Relaxed structures from a DFT study of a free-standing (101) film of 7 cation layers cut from polar orthorhombic (Pca21) HfO2; polar axis c, bare

They can include metastable forms, forms that only their symmetry keeps from distorting, and reference structures, such as a clean host or a free molecule. Many lattices were held, and may come from another functional. Learned potentials proposed many of the starting structures, and made any amorphous part.

A film (14 Hf and 28 O atoms), relaxed in r2SCAN+rVV10:
42
Lattice="5.0147 0 0 0 7.2581 0 0 0 27.2" pbc="T T F"
O 1.93 5.987 7.025
O 4.602 3.241 7.826
Hf 1.256 4.277 7.882
O 2.12 2.115 7.951
Hf 1.299 0.248 8.188
O 0.082 5.83 8.647
Hf 3.629 2.435 9.394
O 2.42 4.306 9.475
O 0.04 0.997 9.676
O 2.495 7.255 9.734
Hf 3.81 5.68 10.163
O 4.744 3.86 10.554
O 2.425 2.252 11.139
Hf 1.36 0.466 11.542
O 4.823 6.399 11.746
O 2.394 5.496 11.822
Hf 1.248 3.751 11.916
O 0.247 1.924 12.454
O 2.552 0.382 13.158
Hf 3.655 5.75 13.501
O 2.576 3.533 13.643
O 0.168 4.403 13.579
Hf 3.783 1.873 13.841
O 4.736 0.025 14.432
O 2.423 5.64 15.087
Hf 1.328 3.832 15.401
O 2.352 1.641 15.529
O 4.767 2.552 15.494
Hf 1.227 7.126 15.787
O 0.201 5.352 16.335
Hf 3.656 1.819 17.196
O 2.391 3.661 17.181
O 2.708 6.988 17.408
O 0.35 0.705 17.456
Hf 3.769 5.259 17.927
O 4.759 3.397 18.148
O 2.754 1.76 18.944
Hf 1.341 0.054 19.172
Hf 1.422 3.253 19.174
O 4.818 6.087 19.323
O 2.267 5.107 19.415
O 0.691 1.631 20.175
